DFT results

MnZnGa2 [P4/mmm, No. 123] / DFT-r2SCAN / Mn 3d PDOS at EF (states/eV/Mn atom) 0.33 / Zn 3d PDOS at EF (states/eV/Zn atom) 0.008 / Ga 4s PDOS at EF (states/eV/Ga atom) 0.049 / Ga 4p PDOS at EF (states/eV/Ga atom) 0.14